DFT results

r2SCAN gives ScCoBe4 (Cmmm) a formation enthalpy of -0.2 eV atom⁻¹.

r2SCAN+U gives orthorhombic Mn4Sr4O11 (No. 65) a density of 5.44 g/cc, a signed distance to the hull of all other phases (positive above) of 28 meV/atom and a density of states at the Fermi level of 0.11 per eV per atom.

r2SCAN gives KO3 (P21) a net spin moment of 0.0 μB/atom.

r2SCAN predicts that monoclinic LuLaF6 (No. 11) (spin-restricted) has a density of 6.89 g/cc and a cohesive energy Ec of 6.12 eV atom⁻¹.

r2SCAN+U gives monoclinic V2Ag6F9 (No. 15) a volume per atom of 14 A^3/atom.

r2SCANh gives tetragonal In2Ba3O5Cl2 (No. 139) a theoretical Eg of 3.0 eV.

r2SCAN gives tetragonal IrBaSbF (No. 129) a formation enthalpy of -1.9 eV atom⁻¹.

r2SCAN gives tetragonal MnBaSi (No. 129) a volume per atom of 26 A^3/atom.

PBE gives hexagonal KBr (No. 194) a theoretical Eg of 4.0 eV. In experiments on KBr (NaCl structure, Fm-3m), the band gap is 7.5 eV (approximate value).

r2SCAN+rVV10 predicts that Cs2NaPrI6 (Fm-3m) has a formation enthalpy of -1.7 eV atom⁻¹.

r2SCAN predicts that SrCa2TeO6 (P21) has a theoretical lowest direct bandgap of 4.46 eV.

r2SCAN gives monoclinic Ni2YB2 (No. 15) (spin-restricted) a density of 6.30 g/cc, a cohesive energy Ec of 5.76 eV atom⁻¹ and a density of states at the Fermi level of 0.439 per eV per atom.